Crystal & Space group & Case & Method & Remark & Result \\
\hline
NiCuPt$_{2}$Zr$_{8}$ & I4/mmm & - & HISS & - & N(E) within ~0.4 eV of E$_{F}$ 0.515 states/eV per atom; energy relative to the composition-weighted average of Zr$_{4}$PtCu and Zr$_{4}$PtNi in their P4/mmm forms 7.511 meV atom⁻¹ \\
Zn$_{2}$Mg$_{3}$ & P-3m1 & - & r2SCAN & - & a-axis lattice constant 4.553 Å; c lattice constant 5.477 Å; volumetric mass density 3.440 g/cm3; mean nearest-neighbour (NN) spacing 2.721 Å \\
MgCoSb & F-43m & - & MS2 & - & N(E) within ~0.2 eV of E$_{F}$ 0.847 states/eV per atom; average v$_{F}$ 4.696 10⁵ m/s \\
corundum-type V$_{2}$O$_{3}$ & - & +1.6% uniaxial strain parallel to [0001] & SevenNet-0 (machine-learned potential) & - & minimum optical phonon frequency ω$_{min}$ at the Γ point (imaginary modes negative) 99.23 cm^-1 \\
smithsonite (ZnCO3) & R-3c & -3% biaxial strain in the (11-20) plane, other dimensions held & r2SCAN & - & strain energy 17.40 meV atom⁻¹; average in-plane stress (σ$_{xx}$ + σ$_{yy}$)/2 (tensile > 0) -10.76 GPa \\
W$_{2}$VHf & Cmmm & - & HSE06 & - & theoretical energy gap 0.00 eV \\
Al$_{3}$PtLa & I4mm & constrained to the SrPtAl$_{3}$ lattice & HSE06 & - & theoretical energy gap 0.00 eV \\
MnCd$_{2}$S$_{3}$ & P6$_{3}$mc & - & PBEsol & not the ground state & minimum optical phonon frequency ω$_{min}$ at the Γ point (imaginary modes negative) 25.34 cm^-1 \\
Ni$_{2}$LuSi$_{2}$ & I4/mmm & ε = +2% along [100], all other strain components zero & HSE03+SOC & - & N(E) within ~0.2 eV of E$_{F}$ 0.430 states/eV per atom; strain energy 4.193 meV atom⁻¹; applied uniaxial stress (σ > 0 for tension) 4.636 GPa \\
CdBeGe$_{2}$P$_{4}$ & I-4 & - & PBEsol+D3 & - & theoretical energy gap 0.92 eV \\
PbBaF$_{4}$ & P4/mmm & - & MS1 & - & theoretical direct band gap 5.188 eV \\
Zr$_{3}$Se$_{2}$ & I4/mmm & - & LAK & - & N(E) within ~0.2 eV of E$_{F}$ 0.303 states/eV per atom \\
AgIrTi$_{4}$ & P4/mmm & - & HSE06 & without LO-TO splitting & highest-frequency Γ mode without LO–TO splitting 369 cm^-1 \\
GaIn$_{3}$Sb$_{4}$Se$_{4}$ & Cm & - & r²SCAN+D3(BJ) & - & formation energy from the elements -0.41 eV atom⁻¹ \\
PdSrSb & Cmcm & - & optB88-vdW & - & theoretical energy gap 0.00 eV \\
Al$_{6}$ScY$_{2}$ & P6/mmm & - & PBEsol & - & minimum optical phonon frequency ω$_{min}$ at the Γ point (imaginary modes negative) 136.6 cm^-1; ρ$_{ph}$(300 K) in the ab plane 22.67 μΩ-cm; c-axis electron-phonon resistivity at 300 K 13.59 μΩ-cm; λ$_{ep}$ 0.275; mean free path l$_{e}$ of conduction electrons at 300 K 10.01 nm \\